First-principles data

When cubic AlYS3 (No. 221) (at 2.5 GPa) is calculated with SevenNet-l3i5 (machine-learned potential), the lowest zone-centre optic mode frequency (negative when imaginary) is -172.6 cm⁻¹.